Within DFT-PBEsol, Ta2Ru2IrCo3 (C2/m) ((001) in-plane biaxial strain of -0.75%) is found to have a theoretical VBM–CBM gap of 0.0 eV. ThNi2 (P6/mmm) was studied in DFT (LDA), where its lowest q = 0 optical phonon frequency ν_opt (minus sign if imaginary) equals 92.10 1/cm. SnGeTe2 (C2/m) ((100) in-plane biaxial strain of +1.5%) was studied in DFT-PBE (remark: doubtful: the gap is so narrow that the bands may be crossed or inverted), where its theoretical VBM–CBM gap equals 0.1 eV. cubic AlAs (+2.4% uniaxial deformation along [001], cell otherwise fixed) was studied in SCAN, where its electron band mass equals 0.32 m_0. Experimentally, unstrained AlAs (F-43m) has an electron mass of 0.71 m_e (density-of-states, X minimum). Within rev-vdW-DF2, Bi2AsTe3 (P-3m1) is found to have a ΔH_f of 0.0 eV atom⁻¹. TaNb2N3 (P-3m1) was studied in DFT-PBE, where its mean density of states in a window of roughly ±0.2 eV centred on E_F equals 0.419 states/eV per atom. Within DFT-PBE, TiNbRu2 (Pmma) ((001) in-plane biaxial strain of +2%) is found to have a cell volume per atom of 16 A^3/atom. In3Sn (Cmmm) (+1.5% biaxial strain in the (010) plane) was studied in PET-OMAD-S (machine-learned potential) (remark: doubtful: it relaxed to a cell whose proportions differ from the given one's by over 8%), where its lowest q = 0 optical phonon frequency ν_opt (minus sign if imaginary) equals 25.16 1/cm. Within DFT-PBEsol, HgZnSeTe (P2) ((001) in-plane biaxial strain of -1.5%) (remark: doubtful: the gap is so narrow that the bands may be crossed or inverted) is found to have a theoretical smallest valence-to-conduction band gap at the same k-point of 0.405 eV. Within DFT-PBE, Si3Ge3N8 (Pm) is found to have a theoretical smallest valence-to-conduction band gap at the same k-point of 3.144 eV. Within DFT-PBEsol, SnSi3 (R3m) (-3% uniaxial strain along [0001]) is found to have an E_strain of 9.493 meV atom⁻¹ and a uniaxial normal stress (compression negative) of -4.315 GPa. Cs2NaAlCl6 (Fm-3m) ((001) in-plane biaxial strain of -1%) was studied in PBE+D3(BJ) (remark: doubtful), where its hole effective mass (harmonic mean over directions) equals 1.630 m_0. CrMnP2S6 (C2) ((001) in-plane biaxial strain of +0.5%) was studied in rev-vdW-DF2, where its cell volume per atom equals 19 A^3/atom. Within DFT-PBEsol, a free-standing 2D crystal of SnO2 is found to have an average distance from each atom to its closest neighbor of 2.101 Å, a vertical distance between the top and bottom atoms of 2.014 Å, a cell parameter a of 3.193 Å and an average Sn-site bond length (6 nearest neighbors) of 2.101 Å. Within SCAN, MnAuAl4 (I422) is found to have a mean density of states in a window of roughly ±0.2 eV centred on E_F of 0.361 states/eV per atom and a max. atomic spin moment m_s of 2.641 μ_B. Within vdW-DF, ScAlGa2N4 (R3m) ((0001) in-plane biaxial strain of +0.8%) is found to have a cell volume per atom of 10 A^3/atom.